When AlFeLa<sub>2</sub>O<sub>6</sub> in P4/mmm, tetragonal (P = 4 GPa) is calculated with DFT (PBEsol) (remark: doubtful), the magnetic moment is 0.24 μB per atom.

We ran DFT-LDA on CoMnAs in P4/nmm, tetragonal and found that its magnetic moment is 0.96 μB per atom.

We ran DFT-LDA on VPtSe2Te2 in P3m1 and found that its magnetic moment is 0.23 μB per atom.

When NiFe in Pm-3m, cubic (lattice fixed to that of FePd) is calculated with AM05, the magnetic moment is 1.86 μB per atom. In experiments on unstrained Fe0.5Ni0.5 (alloy, Fm-3m), the saturation moment per atom is 1.56 μB (single crystal, 300 K, disordered, volume magnetization).